{"formula": "LaMgNiSn2", "sg": "P4/nmm", "case": "(112) facet, terminated by Ni over Sn", "xc": "r2SCAN", "E_vac − E_F [eV]": 3.93}